Calculated properties

HSE12s gives Cu5Zn2Al(100) surface [I4/mmm, No. 139] (slab thickness = 7.4 Å) (remark: doubtful) a DOS near E_F (about ±0.2 eV) of 0.302 states/eV per atom.